Simulation summary

CdZnSeTe [R3m] by DFT-LDA => density of states N(E) averaged over approximately EF ± 0.2 eV 0.355 states/eV per atom, average Fermi velocity 5.387 10⁵ m/s
TaWC2 [P4/mmm], +3.6% biaxial strain in the (100) plane by r²SCAN => density of states N(E) averaged over approximately EF ± 0.2 eV 0.435 states/eV per atom, average Fermi velocity 7.632 10⁵ m/s, direction-averaged in-plane stress σip (positive for tension) 21.80 GPa
Cd2CrGe2 [Imm2] by GGA-PBE => density of states N(E) averaged over approximately EF ± 0.2 eV 0.383 states/eV per atom, spin polarisation near the Fermi level 19.16 %, highest spin magnetic moment among all atomic sites 3.521 μ_B
B2 AlNi [Pm-3m], 4 GPa by WC => density of states N(E) averaged over approximately EF ± 0.2 eV 0.400 states/eV per atom, average Fermi velocity 7.529 10⁵ m/s